Simulation summary

RPBE run on Pt diffusion in bulk hcp Ru (remark: the same calculation in r2SCAN missed its lab check) finished: energy of substitutional Pt above the most favourable Pt configuration there = 0.00 eV, energy of the Pt–vacancy complex on Ru sites above the most stable Pt configuration there = 2.44 eV